First-principles data

Be5STe4 (space group R3m) by MACE-MPA-0 (machine-learned potential) → bulk modulus B 62 GPa
orthorhombic ordered In<sub>0.2</sub>Ga<sub>0.2</sub>Al<sub>0.6</sub>As (space group Imm2) by HSE06 hybrid DFT → bulk modulus B 71 GPa
monoclinic ordered CdS<sub>0.75</sub>Te<sub>0.25</sub> (space group Cm) by Stillinger-Weber (force field) → bulk modulus B 56 GPa
monoclinic Zn<sub>3</sub>AsCl<sub>3</sub> (space group Pm) by DFT (PBEsol) → bulk modulus B 27 GPa
Mg4Pt3AuAl2 (space group C2) by PET-OMat-S (machine-learned potential) → bulk modulus B 93 GPa
tetragonal titanium aluminum carbide Ti<sub>6</sub>Al<sub>2</sub>C (space group P4/mmm) by HSE06 hybrid DFT → bulk modulus B 144 GPa
monoclinic hafnium zirconium platinum sulfide HfZr<sub>2</sub>PtS<sub>8</sub> (space group C2/m) by DFT (PBEsol) → bulk modulus B 42 GPa
SrNb2Si2C (space group P4/mmm) by SOGGA11 → bulk modulus B 114 GPa
tetragonal calcium platinum telluride CaPtTe (space group I4<sub>1</sub>md) by DFT (PBEsol) → bulk modulus B 76 GPa
orthorhombic Sc<sub>2</sub>FeRuIn<sub>2</sub> intermetallic (space group Amm2) by SOGGA → bulk modulus B 122 GPa
orthorhombic scandium gallium nitride Sc<sub>5</sub>GaN<sub>6</sub> (space group Pmmm) by r2SCAN meta-GGA → bulk modulus B 214 GPa
hexagonal ordered SrCuP<sub>0.5</sub>As<sub>0.5</sub> (space group P-6m2) by PET-OMat-S (machine-learned potential) → bulk modulus B 60 GPa
tetragonal ordered AlAs<sub>0.8</sub>Sb<sub>0.2</sub> (space group I-4m2) by DFT (PBEsol) → bulk modulus B 68 GPa
cubic barium strontium osmium hydride BaSrOsH<sub>6</sub> (space group F-43m) by PET-OMat-S+D3(BJ) (machine-learned potential) → bulk modulus B 47 GPa
tetragonal Zr<sub>2</sub>HfCN<sub>2</sub> (space group I4mm) by PET-OMAD-S (machine-learned potential) → bulk modulus B 236 GPa
monoclinic ordered Sn<sub>0.5</sub>SiGe<sub>1.5</sub>N<sub>4</sub> (space group Pm) by DFT (PBEsol) → bulk modulus B 183 GPa